Computed values

Crystal & Space group & System & Method & Remark & Result \\
\hline
CsReO4 & Pnma & (001) surface, ending in O over O and Re, from the bulk band edges & r²SCAN & - & ionization potential (IP) 8.09 eV \\
Ta$_{3}$PdCu & I4mm & (103) face, terminated by half a plane of Ta, with Cu beneath and, on the other side, terminated by half a plane of Ta, with Ta, Ta and Pd beneath & r²SCAN & - & γ$_{avg}$ 2.65 J m⁻²; mean surface stress (f$_{xx}$ + f$_{yy}$)/2 (tension positive) 2.1 N/m \\
SrMoN$_{3}$ & P1 & hole trapped by its own lattice distortion & r²SCAN & - & polaron binding energy 0.24 eV; E$_{t}$ − E$_{v}$ 0.62 eV; distortion energy E$_{dist}$ 0.38 eV; hopping barrier 0.10 eV \\
Ti$_{3}$GaC$_{2}$ MAX phase & - & (10$\bar{1}$0) face, terminated by half a plane of TiGa, with TiC beneath & r²SCAN & - & out-of-plane displacement of outer titanium atoms (positive away from the slab centre) -0.23 angstrom; out-of-plane displacement of outer gallium atoms (positive away from the slab centre) -0.28 angstrom \\
4H-SiC & - & C–F defect pair (C$_{Si}$–F$_{C}$) & r²SCAN & - & minimum computed energy of the pair at 3.61 Å relative to the pair at its shortest separation (total charge +3) 1.82 eV \\
α-B & R-3m & interstitial H, in the growth that favours it most & r2SCAN with HSE06 band edges & - & formation energy (E$_{F}$ = E$_{g}$/2) 2.65 eV \\
IrI2Cl & #12 & - & r2SCAN+rVV10 & - & NN Ir–Cl separation 2.41 angstrom; NN Ir–I separation 2.63 angstrom \\
Zn$_{0.833}$Ni$_{2.167}$V$_{2}$O$_{8}$ & Cmce & statistically disordered mixed crystal & r2SCAN+U & - & mean absolute spin magnetic moment within Ni atomic spheres 1.68 Bohr magnetons \\
chalcopyrite ZnSiP$_{2}$ & - & (001) face, terminated by half a plane of P, with ZnSi beneath, from the bulk band edges & r²SCAN & - & E$_{vac}$ − E$_{CBM}$ 4.36 eV \\
theta-Al$_{2}$O$_{3}$ & - & N–N defect pair (N$_{O}$–N$_{O}$) & PBE0 & - & binding energy E$_{b}$ ((N$_{O}$-N$_{O}$)$^{3+}$ formed from N$_{O}^{+}$ + N$_{O}^{2+}$, positive = bound) 2.96 eV; binding energy E$_{b}$ ((N$_{O}$-N$_{O}$)$^{2+}$ formed from N$_{O}^{+}$ + N$_{O}^{+}$, positive = bound) 2.52 eV; binding energy E$_{b}$ ((N$_{O}$-N$_{O}$)$^{0}$ formed from N$_{O}^{0}$ + N$_{O}^{0}$, positive = bound) 2.01 eV; binding energy E$_{b}$ ((N$_{O}$-N$_{O}$)$^{2-}$ formed from N$_{O}^{-}$ + N$_{O}^{-}$, positive = bound) -0.59 eV \\
MgHgO$_{2}$ & C2/c & missing Hg atom (V$_{Hg}$) & HSE06 & The perfect crystal gains by a distortion that a defect or a carrier set off in another calculation, so it is probably unstable at 0 K, and these numbers are for the undistorted form & trap level E$_{t}$ − E$_{v}$ (-/2-) 1.53 eV; trap depth E$_{c}$ − E$_{t}$ (-/2-) 1.77 eV \\
Chevrel-phase BaMo$_{6}$S$_{8}$ & - & single zinc impurity atom & r²SCAN & it replaces Ba; with a chemical potential of -4.17 eV for the replaced atom & E$_{sol}$ relative to the pure solute element 0.73 eV \\